First-principles data

* orthorhombic Bi4Se3S3 (space group Pmc21, No. 26): DFT-HSE06 computed band gap 1.68 eV
* monoclinic Mg16Sn16SbAs16P15 (space group C2, No. 5): HSEsol V/N 26.0 Å³/atom
* rhombohedral Bi2MgTe4 (space group R-3m, No. 166): r2SCAN+rVV10 G 19 GPa, elastic modulus (E) 47 GPa
* rhombohedral ZnSn(BO3)2 (space group R-3, No. 148): DFT-r2SCAN V/N 9.6 Å³/atom
* hexagonal Tm2Co3Si (space group P63/mmc, No. 194): DFT-r2SCAN formation enthalpy -0.44 eV per atom
* orthorhombic Ca4GaSn3 (space group Pmm2, No. 25): DFT-PBEsol computed band gap 0.00 eV
* (2 1 0)-oriented orthorhombic ScOsB2 surface (space group Pnma, No. 62): DFT-r2SCAN surface energy γ 2.41 J/m2
* TiCu3Zn (space group Cmcm), (001) surface: DFT-r2SCAN (remark: on (001), with the saddle 0.28 eV below the gas) ΔE‡_diss from H2(g) (r²SCAN) 0 eV
* tetragonal LuSi2 (space group I4/mmm, No. 139): DFT-r2SCAN formation enthalpy -0.22 eV per atom
* rhombohedral Bi3AsTe6 (space group R3m, No. 160), interstitial Cd: the study of a defect (r2SCAN+rVV10, against HSE06's band edges) defect formation energy (DFE) with EF at the center of the band gap, under defect-favoring growth conditions 0.83 eV, ΔEf of the interstitial (EF at mid-gap, μ of the pure element) -0.19 eV
* rhombohedral Ni5O8 (space group R-3m, No. 166): DFT-r2SCAN G 73 GPa, elastic modulus (E) 186 GPa
* Pd7B3 (space group P63mc), (21-31) surface: RPBE surface energy γ 1.20 J/m2
* cubic SrLa2O4 (space group Fd-3m, No. 227): r2SCAN+rVV10 formation enthalpy -3.44 eV per atom
* monoclinic AgGaGe2Se6 (space group Cc, No. 9): DFT-r2SCAN net spin moment 0.00 μB per atom
* MgGa2SiN4 (space group I-42m), (110) surface: r2SCAN+rVV10 (remark: from the mean of two faces 0.9 eV apart) semilocal electron affinity χ = E_vac − EC 2.79 eV, semi-local DFT ionization potential (IP) 6.12 eV
* quadruple perovskite SrCu3Fe4O12 (space group Im-3), (110) surface: DFT-r2SCAN surface energy γ 0.98 J/m2
* LiZnVO4 (space group R3), (11-20) surface: r2SCAN+U ΔE_H* (anion site) -0.14 eV
* rock-salt TiN (space group Fm-3m): DFT-r2SCAN formation enthalpy -1.95 eV per atom; vs lab value: formation enthalpy -337.6 kJ/mol, or -1.749 eV/atom (osbornite, 298 K)
* orthorhombic S8O (space group Pca21, No. 29): r2SCAN+rVV10 formation enthalpy -0.13 eV per atom
* monoclinic Zn3TeSe2 (space group Cc, No. 9): derived from HSE06, and from the study of doping limits (r2SCAN+rVV10, against HSE06's band edges) energy span from the hole-doping limit to the electron-doping limit 2.59 eV
* orthorhombic NaNdTi2O6 (space group Pmn21, No. 31): HSE06+D3 (remark: 4f moments left out) net spin moment 0.00 μB per atom
* cubic CuInAl4S8 (space group F-43m, No. 216): DFT-r2SCAN V/N 18.4 Å³/atom
* monoclinic Ca3CoRhO6 (space group C2/c, No. 15): r2SCAN+U bulk elastic modulus 127 GPa
* (3 1 1)-oriented cubic V2TcRu surface (space group Fm-3m, No. 225): DFT-r2SCAN work function φ 4.00 eV
* hexagonal HfTiAl (space group P63/mmc, No. 194): DFT-r2SCAN V/N 18.1 Å³/atom
* NiWO4 (space group P2/c): r2SCAN+U+rVV10 net spin moment 0.00 μB per atom
* Cr4Al (space group I4/m), (001) surface: DFT-r2SCAN surface energy γ 2.32 J/m2
* trigonal CsCu3O2 (space group P-3m1, No. 164): DFT-HSE06 computed direct gap Eg^dir 3.00 eV, computed band gap with SOC 2.70 eV
* monoclinic MgVSi2O6 (space group C2/c, No. 15): DFT-r2SCAN formation enthalpy -2.88 eV per atom
* CsTmCdTe3 (space group Cmcm): DFT-HSE06 (remark: 4f levels left out) computed direct gap Eg^dir 2.27 eV, computed band gap with SOC 1.94 eV; vs lab value: band gap 2.01 eV (orthorhombic)
* (0 1 1)-oriented orthorhombic HfZrN surface (space group Pmn21, No. 31): DFT-r2SCAN r2SCAN energy change on adsorption of H2O without dissociation -1.15 eV
* orthorhombic Mn4FeGa (space group Immm, No. 71): r2SCAN+rVV10 formation enthalpy -0.09 eV per atom